We ran RPBE on rescaled r2SCAN geometries on cleavage through a sheet of In on Ru sites in the (0001) plane of ruthenium in P6$_3$/mmc (Γ_In = 3.95 nm⁻² (1 per 4 primitive 2D cells), cell charge q = 0, cleaved between atomic planes spaced by 2.13 Å) (remark: the same calculation in r2SCAN missed its lab check; may be of another magnetic state) and found that its change in the relaxed work of separation per In atom (its segregation energy from the crystal to the new surface, negative if it embrittles) is -2.28 eV and its relative change in the relaxed work of separation (from the pure crystal's) is -28.9 %.